DFT results

We ran harmonic transition-state theory on optB88-vdW//rev-vdW-DF2 on the dissociation of adsorbed N$_{2}$H$_{4}$ into adsorbed NH$_{2}$NH and H on Ru(0001) (remark: the same calculation in rev-vdW-DF2 missed its lab check on barriers) and found that its log10 k$_{f}$(200 °C) in s⁻¹ is 5.9, its log10 k$_{f}$(300 °C) in s⁻¹ is 7.2, its log10 k$_{f}$(400 °C) in s⁻¹ is 8.2, its 300 °C reverse rate constant per site at unit coverages, log10(k/s⁻¹) is 0.7 and its log10 of the reactive sticking coefficient at 300 °C is 0.0.
When CH$_{3}$NCH* dissociation into CH$_{3}$N* and CH* on the Al/Co-terminated CoAl(110) surface is calculated with harmonic transition-state theory on RPBE//rev-vdW-DF2, the log10 k$_{f}$(200 °C) in s⁻¹ is 1.6, the log10 k$_{f}$(300 °C) in s⁻¹ is 3.6, the log10 k$_{f}$(400 °C) in s⁻¹ is 5.1 and the 300 °C reverse rate constant per site at unit coverages, log10(k/s⁻¹) is 1.8.